{"formula": "Y5MgTe4", "sg": "I4/m", "case": "(110) surface", "xc": "r²SCAN+rVV10", "work function [eV]": 3.2}
{"formula": "FeMgCa3NaSi4O14", "sg": "P1", "xc": "DFT-r2SCAN", "remark": "the magnetic order is undecided", "max. atomic moment [Bohr magnetons]": 3.73, "magnetization [T]": 0.19, "FM stabilisation energy against the most favourable competing order [meV per magnetic atom]": 0.0}
{"formula": "RuCaO4", "sg": "Pbcn", "xc": "DFT-r2SCAN", "shear modulus of elasticity [GPa]": 22, "Young's modulus (Y) [GPa]": 61}
{"formula": "ZnCu2SiTeSe3", "sg": "P1", "case": "temperature: 600, bands: hse06, carriers: electrons, doping: 19", "xc": "strained cells' stresses (r²SCAN+rVV10)", "longitudinal modulus M passed to AMSET [GPa]": 110}
{"formula": "NaTl-type InLi", "xc": "DFT-r2SCAN", "heat of formation [eV per atom]": -0.4}
{"formula": "Ga2ZnGeN4", "sg": "Pmn21", "xc": "DFT-r2SCAN", "cell volume per atom [A^3/atom]": 11}
{"formula": "Ti2HfGe", "sg": "Cmcm", "xc": "DFT-r2SCAN", "net magnetic moment μ [μB/atom]": 0.0}
{"formula": "CuIn3P2Te2", "sg": "P-4m2", "xc": "r²SCAN+rVV10", "κ_lat along the a axis at room temperature from the phonon Boltzmann equation in r2SCAN [W/m-K]": 12.46, "lattice contribution to the thermal conductivity along b at room temperature (Boltzmann transport, r2SCAN meta-GGA) [W/m-K]": 12.46, "lattice thermal conductivity along [001] at room temperature obtained by solving the BTE with r2SCAN force constants [W/m-K]": 7.88, "phonon MFP at 50% of cumulative κL at room temperature from the Boltzmann transport equation with r2SCAN [nm]": 102.4, "average lattice thermal conductivity κL at room temperature without isotope scattering (Boltzmann transport equation, r2SCAN) [W/m-K]": 11.08, "τ_4ph⁻¹/τ_tot⁻¹ for heat-carrying modes (r2SCAN-BTE, T = 300 K) [%]": 19.0}